Calculated properties

LaSi₃N₅ in P2₁2₁2₁
functional: r²SCAN
elastic constant (C11): 352 GPa
elastic constant (C12): 117 GPa
elastic constant (C13): 116 GPa
elastic constant (C22): 348 GPa
elastic constant (C23): 119 GPa
elastic constant (C33): 228 GPa

BaGeO₃ in P1̄
functional: r²SCAN
elastic constant (C45): -2.3 GPa
elastic constant (C46): -2.6 GPa
elastic constant (C56): -8.1 GPa

Na₃AlP₃O₉N in P2₁3
functional: r²SCAN
elastic constant (C11): 98.5 GPa
elastic constant (C12): 47.6 GPa
elastic constant (C44): 52.7 GPa

La₂CuGa₃ in Pmm2
functional: r²SCAN
elastic constant (C44): 31.0 GPa
elastic constant (C55): 29.8 GPa
elastic constant (C66): 37.6 GPa

LaBiScO₂ in Cmcm
functional: r²SCAN
remark: elastically unstable
elastic constant (C11): 151 GPa
elastic constant (C12): 34.1 GPa
elastic constant (C13): 44.3 GPa
elastic constant (C22): 96.5 GPa
elastic constant (C23): 34.5 GPa
elastic constant (C33): 161 GPa

Sr₃Rh₄Zn₂ in C2/m
functional: r²SCAN
elastic constant (C46): 6.5 GPa

C₈H₂₀NiO₈ in P1̄
functional: r2SCAN+rVV10
elastic constant (C11): 43.8 GPa
elastic constant (C12): 22.8 GPa
elastic constant (C13): 24.4 GPa
elastic constant (C22): 50.8 GPa
elastic constant (C23): 32.0 GPa
elastic constant (C33): 54.6 GPa

LaTm₃S₆ in P2₁/m
functional: r²SCAN
elastic constant (C44): 42.2 GPa
elastic constant (C55): 38.4 GPa
elastic constant (C66): 30.0 GPa
elastic constant (C15): 0.9 GPa
elastic constant (C25): -0.6 GPa
elastic constant (C35): -10.7 GPa

Ta₂RuTe₄ in P1̄
functional: r2SCAN+rVV10
elastic constant (C44): 10.1 GPa
elastic constant (C55): 11.9 GPa
elastic constant (C66): 15.8 GPa
elastic constant (C14): -0.6 GPa
elastic constant (C15): 0.6 GPa
elastic constant (C16): 2.8 GPa

Sc₂Ru₃Al in Cmmm
functional: r²SCAN
elastic constant (C11): 254 GPa
elastic constant (C12): 134 GPa
elastic constant (C13): 121 GPa
elastic constant (C22): 250 GPa
elastic constant (C23): 125 GPa
elastic constant (C33): 252 GPa

Au₅InBi in P4/mmm
functional: r²SCAN
elastic constant (C11): 111 GPa
elastic constant (C12): 92.9 GPa
elastic constant (C13): 96.8 GPa
elastic constant (C33): 130 GPa
elastic constant (C44): 18.7 GPa
elastic constant (C66): 20.0 GPa

PdPtSe₄ in C2/m
functional: r2SCAN+rVV10
elastic constant (C44): 29.5 GPa
elastic constant (C55): 26.8 GPa
elastic constant (C66): 49.7 GPa
elastic constant (C15): -17.0 GPa
elastic constant (C25): -18.1 GPa
elastic constant (C35): -32.4 GPa

YCu₂O₄ in C2/c
functional: r²SCAN
elastic constant (C44): 67.8 GPa
elastic constant (C55): 74.0 GPa
elastic constant (C66): 72.3 GPa
elastic constant (C15): -31.4 GPa
elastic constant (C25): -3.4 GPa
elastic constant (C35): 21.2 GPa

Sc₂AgGa₃ in Pmm2
functional: r²SCAN
elastic constant (C11): 120 GPa
elastic constant (C12): 57.7 GPa
elastic constant (C13): 55.4 GPa
elastic constant (C22): 174 GPa
elastic constant (C23): 67.9 GPa
elastic constant (C33): 190 GPa

C₂₆H₂₄Cd₂N₆O₁₄ in P1̄
functional: r2SCAN+rVV10
elastic constant (C45): 1.1 GPa
elastic constant (C46): 1.9 GPa
elastic constant (C56): 3.1 GPa

AgMo₆Te₆ in C2/m
functional: r2SCAN+rVV10
elastic constant (C44): 4.8 GPa
elastic constant (C55): 17.8 GPa
elastic constant (C66): 12.1 GPa
elastic constant (C15): 6.9 GPa
elastic constant (C25): 1.9 GPa
elastic constant (C35): 8.7 GPa

Nd4Ni3O8 in I4/mmm
functional: r2SCAN+U
elastic constant (C11): 295 GPa
elastic constant (C12): 152 GPa
elastic constant (C13): 60.9 GPa
elastic constant (C33): 252 GPa
elastic constant (C44): 24.3 GPa
elastic constant (C66): 119 GPa

MgV₃O₈ in C2/c
functional: r2SCAN+U
elastic constant (C11): 192 GPa
elastic constant (C12): 110 GPa
elastic constant (C13): 69.5 GPa
elastic constant (C22): 191 GPa
elastic constant (C23): 60.3 GPa
elastic constant (C33): 135 GPa

Co₂Sb₃ in R3̄c
functional: r²SCAN
elastic constant (C11): 176 GPa
elastic constant (C12): 81.5 GPa
elastic constant (C13): 80.9 GPa
elastic constant (C33): 165 GPa
elastic constant (C44): 82.7 GPa
elastic constant (C14): -11.4 GPa

low carnegieite (NaAlSiO₄)
functional: r²SCAN
elastic constant (C11): 102 GPa
elastic constant (C12): 38.2 GPa
elastic constant (C13): 33.9 GPa
elastic constant (C22): 111 GPa
elastic constant (C23): 43.9 GPa
elastic constant (C33): 99.6 GPa

La₄BiAs₃ in Pmmm
functional: r2SCAN+rVV10
elastic constant (C44): 28.0 GPa
elastic constant (C55): 67.2 GPa
elastic constant (C66): 28.2 GPa

BeSnN₂ in Pna2₁
functional: r²SCAN
elastic constant (C44): 99.9 GPa
elastic constant (C55): 88.4 GPa
elastic constant (C66): 106 GPa

SrP₂O₆ in P2₁/c
functional: r²SCAN
elastic constant (C11): 107 GPa
elastic constant (C12): 30.2 GPa
elastic constant (C13): 24.4 GPa
elastic constant (C22): 90.6 GPa
elastic constant (C23): 29.9 GPa
elastic constant (C33): 80.6 GPa

YSe₂ in P2₁/c
functional: r²SCAN
elastic constant (C46): 0.8 GPa